Fe3Co4Pd3 (P3m1, #156), Cu on the Pd site (site 3 of 3), doped with 11.1% copper | r²SCAN | density of states within about 0.4 eV of the Fermi level 0.783 states/eV per atom | spin polarisation near the Fermi level -65.56 % | largest spin moment on one atom 2.891 μB